Computed values

* I-4 Cu2ZnGeTe4(001)/I4/mmm Ba4As2O(001) interface: r2SCAN+rVV10 work of separation per unit area 1.02 J m-2, closest atomic contact across the interface 2.35 Å, interface dipole 1.61 eV
* P-3m1 Ti2O(0001) on Fm-3m LaSe(100): r2SCAN+rVV10 work of separation per unit area 1.91 J m-2, closest atomic contact across the interface 2.60 Å, contact potential difference (CPD) 2.41 eV
* Pm-3m YAg(110)/Pnnm Zr2Se(100) interface: r2SCAN+rVV10 work of separation per unit area 1.76 J m-2, closest atomic contact across the interface 2.82 Å, contact potential difference (CPD) -0.523 eV
* P21/c bismuth oxide (010)/P63/mmc molybdenum diselenide (0001) interface: r2SCAN+rVV10 work of separation per unit area 0.283 J m-2, closest atomic contact across the interface 3.12 Å, interface dipole -0.140 eV
* P63/mmc niobium diselenide (0001)/F-43m LuNiSb(110) interface: r2SCAN+rVV10 (remark: this method failed a lab check: work of separation) work of separation per unit area 1.55 J m-2
* Pmn21 Te2SO7(110) on P63/mmc SrAgP(10-12): r2SCAN+rVV10 work of separation per unit area 1.37 J m-2, closest atomic contact across the interface 1.68 Å, interface dipole 1.44 eV
* C2/c gadolinium niobate (010)/P-3m1 GST(0001) interface: r2SCAN+rVV10 work of separation per unit area 0.335 J m-2, closest atomic contact across the interface 3.18 Å, interface dipole 0.108 eV
* Im-3m vanadium(110)/Pm-3m CoGa(110) interface: r2SCAN+rVV10 work of separation per unit area 5.45 J m-2, closest atomic contact across the interface 2.50 Å, contact potential difference (CPD) 0.274 eV